We ran optB88-vdW//r2SCAN+rVV10 on the reaction O-H* + AsH3 → O-AsH2* + H2 on NH2/OH/NH-terminated amorphous Si2N2O (1.7, 3.4 and 3.4 groups/nm², respectively) (1.18 nm² cell) (remark: r2SCAN+rVV10 missed its lab check on barriers; its edge-sharing tetrahedra may be unusually reactive; one patch of a glass that a learned potential made; the slab has a lower form) and found that its activation barrier (from the adsorbed state) is 2.25 eV and its transition-state energy (relative to the separated reactants) is 1.90 eV.
We ran r2SCAN+rVV10 on the reaction Mg-O + H2O → Mg-OH + H-O of one molecule with one Mg-O bond in amorphous MgSiO3 (at one 1.99 Å bond picked as typical, with the attacked Mg bonded to 5 O, and the leaving O to 1 Si and 2 Mg at angles of 121° and 145° to the bond) (remark: barely checked against measurements; a learned potential made the glass; other bonds change too; probably about 0.2 eV too low, to judge by coupled cluster on molecules; the search is unsure in glasses with a metal; includes the molecule's move from another atom, where it may react more easily; the attacked bond doesn't fully break; the product is barely a minimum) and found that its activation barrier (from the molecule's lowest state beside the bond) is 0.88 eV.
When the reaction Si (adatom) + Al (top layer) → Si (top layer) + Al (adatom) (an adatom's exchange into the top layer) on clean AlN(10-10) (1.23 nm² cell) is calculated with RPBE//r2SCAN+rVV10 (remark: not checked against measurements), the activation barrier is 1.58 eV and the reverse barrier is 1.43 eV.
We ran RPBE//r2SCAN+rVV10 on the reaction Al(iBu)3 → C12H26Al* + H* (by C-H scission; Al(iBu)3 = triisobutylaluminium) on clean (110) facet of Mo (1.54 nm² cell) (remark: r2SCAN+rVV10 missed its lab check on barriers; a lower path may exist) and found that its activation barrier (from the adsorbed state) is 0.57 eV and its transition-state energy (relative to the separated reactants) is 0.51 eV.